First-principles data

With r2SCAN, we obtain for CoPdNi4 [P2/m] an average DOS within approximately ±0.4 eV of the Fermi level of 1.075 states/eV per atom, a DOS spin polarization near E<sub>F</sub> of -74.78 %, a highest Γ-point phonon frequency of the simulation cell of 286.8 1/cm, a highest spin magnetic moment among all atomic sites of 2.114 Bohr magnetons and a ΔE<sub>mix</sub> vs. I4/mmm CoNi<sub>2</sub> and I4/mmm PdNi<sub>2</sub> of 30.70 meV atom⁻¹.
With vdW-DF2, we obtain for Ti<sub>3</sub>MoGa<sub>2</sub> intermetallic [P2/m] an average DOS within approximately ±0.4 eV of the Fermi level of 0.622 states/eV per atom.